the reaction AlI3* + CuCl* → AlClI3* + Cu* on Al/Cu-terminated θ-CuAl2(101)
functional: rev-vdW-DF2
remark: this method puts whole depositions too far uphill
reaction energy for separately adsorbed reactants and products: 0.47 eV

amorphous oxide with a metal composition of In:Ga:Zn = 3:1:1, Ga atom (bonded to 4 O; 3.19 Å from the defect) at interstitial H (charge -1; as H on metal; nearest metals In at 1.8 Å, In at 2.0 Å, Ga at 3.2 Å, Zn at 3.3 Å and Ga at 3.5 Å)
functional: HSE06 on r²SCAN geometries
remark: such values missed their lab check; a learned potential made the glass; usually not the lowest form at this charge
gallium-71 quadrupolar coupling C_Q: 16.3 MHz

(0001) surface of LaF3, ligand transfer F* + Zn(CH3)2 → CH3* + ZnF(CH3), which hands CH3 to a top La atom (originally bonded to 9 F), simulation cell with a 1.33 nm² cross-section parallel to the surface
functional: rev-vdW-DF2//r²SCAN+rVV10
remark: not checked against measurements
E_ads of the reactant prior to reaction (more negative = stronger binding): -0.46 eV
reaction energy with products still adsorbed, relative to the separated reactants: 1.17 eV

amorphous In-Zn oxide (In:Zn = 2:1), O atom (bonded to 3 In and 1 Zn; 2.80 Å from the defect) at an O vacancy (charge 0; the missing O was bonded to 3 In; nearest metals In at 1.7 Å, In at 2.1 Å, In at 3.4 Å, In at 3.6 Å and In at 3.8 Å)
functional: r2SCAN meta-GGA
remark: such values missed their lab check; a learned potential made the glass; it may ionize in a larger cell; the sign means little, as η is near 1
¹⁷O quadrupolar coupling constant C_Q: -2.30 MHz
quadrupolar asymmetry parameter η_Q: 0.93

wurtzite AlN (P63mc), Y on Al's site next to a vacancy of N, charge -2, spin 1/2, about Cs symmetry, nucleus: N with 4 Al at 1.88 to 1.90 Å, 6.43 Å from the atom with the most spin, mean of 2 alike
functional: HSE06 hybrid DFT
isotropic part of the nitrogen-14 hyperfine tensor: 1.89 MHz
dipolar hyperfine coupling T of ¹⁴N (A∥ = A_iso + 2T): 0.17 MHz
¹⁴N nuclear quadrupole coupling constant: -0.14 MHz
electric field gradient asymmetry parameter: 0.28
Voronoi spin population of the atom: 0.004 electrons
l = 0 projected spin population in the atom's PAW sphere: 0.001 electrons

monoclinic zirconia, point defect Rh_Zr
functional: HSE06 hybrid DFT
remark: less sure for a partly filled d or f shell; a charge may not be stable; an unsure finite-size correction; the host's gap may be too narrow
(5−/3−) level relative to the valence band maximum: 5.21 eV
(5−/3−) level's depth below the conduction band minimum: 0.08 eV

Li at the Σ5 (310)[001] symmetric tilt grain boundary in bcc Mo, most stable site, one solute atom per 0.78 nm²
functional: r2SCAN meta-GGA
smallest Li-Mo spacing around the Li solute: 2.53 Å
Bader charge of the Li solute: 0.82 e
Voronoi volume V_V of solute Li: 16.3 Å³

gas-phase oxidative addition of CH4 to Ir(CH2CHCH2)(CO)3 to form IrH(CH2CHCH2)(CH3)(CO)3
functional: PBE0-D3(BJ)//ωB97X-D3(BJ)
remark: the same calculation in ωB97M-V missed its lab check on transition metals' reaction enthalpies
ΔH_r(T = 298 K): 74.2 kJ/mol

Zn(C2H5)2 + NH2 → Zn(C2H4)(C2H5) + NH3 (abstraction, gas phase)
functional: transition-state theory with Eckart tunneling on PBE0-D3(BJ)//ωB97X-D3(BJ)
remark: overstated, as the saddle lies below the reactants
common logarithm of the high-pressure limiting rate coefficient in cm³ molecule⁻¹ s⁻¹ at 100 °C: -9.4
common logarithm of the high-pressure limiting rate coefficient in cm³ molecule⁻¹ s⁻¹ at 200 °C: -9.9
common logarithm of the high-pressure limiting rate coefficient in cm³ molecule⁻¹ s⁻¹ at 300 °C: -10.4
common logarithm of the high-pressure limiting rate coefficient in cm³ molecule⁻¹ s⁻¹ at 400 °C: -10.7

wet-etch step in which HCl in water breaks the Ga-N bond of the GaN cluster model GaF2(H2O)-NHGa(OH)2(H2O), pathway with the new ligand coordinating to the metal first, 3 additional explicit waters, preformed etchant complex at 1 mol/L
functional: ωB97M-V/SMD//B3LYP-D4
remark: this method missed its lab check; the metal has fewer neighbors than in many solids, so may react far more easily than its film; the metal may hold too few waters; ωB97M-V's barriers on metals are below measured ones; forms with a further bridge, which can be much lower, were left out
gas-phase electronic contribution to the activation free energy at 25 °C: 54.1 kJ/mol
implicit solvation term in ΔG‡ (25 °C): 11.2 kJ/mol
zero-point vibrational energy (ZPVE) contribution to the Gibbs energy of activation at 25 °C: -7.5 kJ/mol
thermal enthalpy part of the Gibbs energy barrier at 25 °C: -0.5 kJ/mol
entropic contribution (−TΔS‡) to the Gibbs free energy of activation at 25 °C: 0.8 kJ/mol

reaction Ru(CH2CHCHCH2)(PhEt)* → Ru(cyclo[C(CHCH3)CHCHCHCHCH])(CH2CHCHCH2)* + H* on Ru(0001) precovered with 7.5 NH per nm², 1.59 nm² cell, PhEt: ethylbenzene
functional: harmonic transition-state theory on RPBE//rev-vdW-DF2
remark: the layer has a lower arrangement that the search missed; may be too fast, as any rise to the separated fragments isn't counted
log10 of the reactive uptake coefficient at 300 °C, excluding site blocking by the layer: -29.8

reaction Ti(CH3)2Cp2* → Ti(CH2)(CH3)Cp2* + H* on Si-terminated C54-TiSi2(111) precovered with 8.8 Cl per nm², 1.82 nm² of surface per periodic cell
functional: RPBE//rev-vdW-DF2
remark: the barrier may be far too high, as the path may not begin at the reactant's lowest pose; the surface itself rearranges; counts from the reactant's rearranged layer; the top may be too high, as its layer is in a higher form than the reactant's; may include a further rebuilding of the surface; only an estimate, as no saddle converged
TS energy vs. gas-phase reactant: 3.93 eV